{"compound": "SrCaScIrO6", "space_group": "F-43m", "method": "GGA-PBE", "magnetic moment per atom [μ_B/atom]": 0.00}
{"compound": "Sr₂HfRuO₆", "space_group": "P4/mbm", "method": "r²SCAN", "magnetic moment per atom [μ_B/atom]": 0.20}
{"compound": "Ru₃Co₂Ni", "space_group": "P3̄m1", "system": "same cell size and shape as Fe₃Co₂Ni", "method": "r²SCAN", "magnetic moment per atom [μ_B/atom]": 0.81}
{"compound": "Nb₂WVO₈", "space_group": "Cmm2", "system": "-1.5% isotropic strain within the (001) plane", "method": "HSEsol", "magnetic moment per atom [μ_B/atom]": 0.24}
{"compound": "MnNb₂O₆", "space_group": "P4₂/mnm", "system": "+0.8% strain applied along the [110] axis", "method": "GGA-PBEsol", "magnetic moment per atom [μ_B/atom]": 0.56}
{"compound": "Li₂NiW₂O₈", "space_group": "P1̄", "method": "LDA+U", "magnetic moment per atom [μ_B/atom]": 0.15}
{"compound": "Cr4S3Se3", "space_group": "R3", "system": "+0.8% uniaxial strain along [0001]", "method": "LAK", "magnetic moment per atom [μ_B/atom]": 0.00}
{"compound": "HfTiFe₂H₂", "space_group": "Amm2", "system": "-1.6% isotropic strain within the (001) plane", "method": "GGA-PBE", "remark": "doubtful", "magnetic moment per atom [μ_B/atom]": 0.08}
{"compound": "VO₂", "space_group": "P3̄m1", "method": "LDA", "magnetic moment per atom [μ_B/atom]": 0.33}
{"compound": "PbCo2TiO6", "space_group": "R3", "method": "GGA-PBEsol", "magnetic moment per atom [μ_B/atom]": 0.31}
{"compound": "Ru2Ga", "space_group": "P63/mmc", "method": "GGA-PBEsol", "magnetic moment per atom [μ_B/atom]": 0.37}
{"compound": "LiMnAs", "space_group": "P4/nmm", "method": "GGA-PBEsol", "magnetic moment per atom [μ_B/atom]": 0.51}
{"compound": "rhombohedral Cr₂S₃", "space_group": "R3̄", "method": "PW91", "magnetic moment per atom [μ_B/atom]": 0.00}
{"compound": "Mn₂BiCl", "space_group": "P3m1", "method": "r2SCANh", "magnetic moment per atom [μ_B/atom]": 0.00}
{"compound": "TiBiFe2O6", "space_group": "R3", "system": "+2.4% uniaxial strain along [1-100], other dimensions held", "method": "GGA-PBEsol", "remark": "not the ground state", "magnetic moment per atom [μ_B/atom]": 0.90}
{"compound": "Pt₂MnSe₃", "space_group": "P3̄m1", "system": "same cell size and shape as Pt₂HgSe₃", "method": "GGA-PBE", "magnetic moment per atom [μ_B/atom]": 0.79}